- Ga₄N₂PAs [P3m1, No. 156], +2.25% uniaxial strain parallel to [0001]: PBE lattice constant a 3.579 Å, lattice constant c 12.19 Å, density 5.071 g/cm³, mean distance to the nearest neighbour 2.144 Å, shortest distance from N to its first shell of neighbours 1.996 Å, longest distance from N to its first shell of neighbours 2.142 Å
- ZnGeCSe [I2₁2₁2₁, No. 24], +3% isotropic strain within the (100) plane: PBEsol lattice constant a 4.747 Å, lattice constant b 5.256 Å, lattice constant c 10.92 Å, density 5.583 g/cm³, mean distance to the nearest neighbour 2.119 Å, shortest distance from Ge to its first shell of neighbours 1.973 Å
- aluminum indium gallium oxide Al₂InGaO₆ [P3̄m1, No. 164], -0.8% isotropic strain within the (0001) plane: PBE lattice constant a 3.167 Å, lattice constant c 12.03 Å, density 5.314 g/cm³, mean distance to the nearest neighbour 1.928 Å, shortest distance from Ga to its first shell of neighbours 2.077 Å, longest distance from Ga to its first shell of neighbours 2.077 Å
- titanium oxyfluoride [P4/mmm, No. 123], at 4.5 gigapascals: LDA lattice constant a 3.815 Å, lattice constant c 3.621 Å, density 3.210 g/cm³, mean distance to the nearest neighbour 1.859 Å, shortest distance from O to its first shell of neighbours 1.811 Å, longest distance from O to its first shell of neighbours 1.811 Å [experiment: TiOF2 (cubic, Pm-3m) at ambient pressure: density = 3.09 g/cm³ (X-ray diffraction)]
- indium gallium nitride In₅GaN₆ [Cm, No. 8], -1.6% uniaxial strain parallel to [001]: LDA lattice constant a 12.71 Å, lattice constant b 3.449 Å, lattice constant c 8.043 Å, density 7.091 g/cm³, mean distance to the nearest neighbour 2.060 Å, shortest distance from N to its first shell of neighbours 1.950 Å
- Ag5CuSn2 [Immm], +0.8% biaxial strain in the (010) plane: PBE lattice constant a 3.642 Å, lattice constant b 4.290 Å, lattice constant c 20.70 Å, density 8.629 g/cm³, mean distance to the nearest neighbour 2.827 Å, shortest distance from Sn to its first shell of neighbours 3.020 Å
- AgAu2 [Immm], -4.5% biaxial strain in the (001) plane: PBEsol lattice constant a 2.725 Å, lattice constant b 3.913 Å, lattice constant c 9.294 Å, density 16.82 g/cm³, mean distance to the nearest neighbour 2.725 Å, shortest distance from Au to its first shell of neighbours 2.725 Å
- strontium iron silicide SrFe₉Si₅ [P6₃/mmc, No. 194]: PBE lattice constant a 6.814 Å, lattice constant c 10.36 Å